{"compound": "Hg2GeO4", "space_group": "No. 70", "method": "DFT (r2SCAN)", "formation energy per atom [eV atom⁻¹]": -1.01}
{"compound": "NaLi3Mo6Se6S2", "space_group": "No. 146", "method": "r2SCAN+rVV10", "formation energy per atom [eV atom⁻¹]": -0.91}
{"compound": "Y2Ga2Sb", "space_group": "No. 166", "system": "without spin polarization", "method": "DFT (r2SCAN)", "formation energy per atom [eV atom⁻¹]": -0.98}
{"compound": "Cd4BeTe5", "space_group": "No. 82", "method": "r2SCAN+rVV10", "formation energy per atom [eV atom⁻¹]": -0.50}
{"compound": "ZnBe3Se4", "space_group": "Pmm2", "method": "r2SCAN+rVV10", "formation energy per atom [eV atom⁻¹]": -0.90}
{"compound": "PbGe15O32", "space_group": "No. 5", "method": "r2SCANh", "formation energy per atom [eV atom⁻¹]": -1.72}
{"compound": "Bi3IrO6", "space_group": "No. 206", "method": "hybrid DFT (HSE06)", "formation energy per atom [eV atom⁻¹]": -0.83}
{"compound": "Ti2CO", "space_group": "No. 166", "method": "DFT (r2SCAN)", "formation energy per atom [eV atom⁻¹]": -1.96}
{"compound": "Pt8Al", "space_group": "No. 12", "method": "DFT (r2SCAN)", "formation energy per atom [eV atom⁻¹]": -0.33}
{"compound": "Sr4ON2", "space_group": "P2/m", "method": "DFT (r2SCAN)", "formation energy per atom [eV atom⁻¹]": -1.22}
{"compound": "CsPt2Sn", "space_group": "No. 59", "method": "DFT (r2SCAN)", "formation energy per atom [eV atom⁻¹]": -0.41}
{"compound": "K2SnSe3", "space_group": "No. 62", "method": "DFT (r2SCAN)", "formation energy per atom [eV atom⁻¹]": -1.02}
{"compound": "La2TiVO6", "space_group": "P21/c", "method": "r2SCAN+U", "formation energy per atom [eV atom⁻¹]": -3.46}
{"compound": "KLa4Ti12Bi18", "space_group": "C2/m", "method": "r2SCAN+rVV10", "formation energy per atom [eV atom⁻¹]": -0.55}
{"compound": "MgZn2As2", "space_group": "No. 164", "method": "DFT (r2SCAN)", "formation energy per atom [eV atom⁻¹]": -0.43}
{"compound": "AuSn2Se4", "space_group": "R-3m", "method": "r2SCAN+rVV10", "formation energy per atom [eV atom⁻¹]": -0.27}
{"compound": "WSi2P4", "space_group": "No. 160", "method": "DFT (r2SCAN)", "formation energy per atom [eV atom⁻¹]": -0.30}
{"compound": "Na2Ca4(O2)5", "space_group": "P21/c", "method": "DFT (r2SCAN)", "formation energy per atom [eV atom⁻¹]": -1.90}
{"compound": "Ag2ZnCl4", "space_group": "Fd-3m", "method": "LAK", "formation energy per atom [eV atom⁻¹]": -1.17}
{"compound": "Sr4CaO5", "space_group": "C2/m", "method": "DFT (r2SCAN)", "formation energy per atom [eV atom⁻¹]": -3.02}
{"compound": "Cu2MgSiTe4", "space_group": "No. 7", "method": "r2SCAN+rVV10", "formation energy per atom [eV atom⁻¹]": -0.30}
{"compound": "LiWO3", "space_group": "R3c", "method": "DFT (r2SCAN)", "formation energy per atom [eV atom⁻¹]": -2.28}
{"compound": "BaPdCd2", "space_group": "No. 63", "method": "DFT (r2SCAN)", "formation energy per atom [eV atom⁻¹]": -0.51}
{"compound": "Tl12Si5O16", "space_group": "I-43m", "method": "DFT (r2SCAN)", "formation energy per atom [eV atom⁻¹]": -1.73}
{"compound": "full-Heusler Na2TlSb", "method": "r2SCAN+rVV10", "formation energy per atom [eV atom⁻¹]": -0.42}
{"compound": "ErCuO2", "space_group": "No. 141", "method": "hybrid DFT (HSE06)", "formation energy per atom [eV atom⁻¹]": -2.39}
{"compound": "BaRuO4", "space_group": "No. 141", "method": "DFT (r2SCAN)", "formation energy per atom [eV atom⁻¹]": -1.78}
{"compound": "Rb4Sc14Se14S7", "space_group": "C2/m", "method": "DFT (r2SCAN)", "formation energy per atom [eV atom⁻¹]": -1.98}
{"compound": "In3Bi", "space_group": "Pm-3m", "method": "r2SCAN+rVV10", "formation energy per atom [eV atom⁻¹]": 0.04}
{"compound": "Sc3NiPd2", "space_group": "No. 123", "method": "DFT (r2SCAN)", "formation energy per atom [eV atom⁻¹]": -0.76}
{"compound": "Sr3Lu2Si3O12", "space_group": "No. 230", "method": "DFT (r2SCAN)", "formation energy per atom [eV atom⁻¹]": -3.41}
{"compound": "LaPd3Pt2", "space_group": "No. 191", "method": "DFT (r2SCAN)", "formation energy per atom [eV atom⁻¹]": -0.68}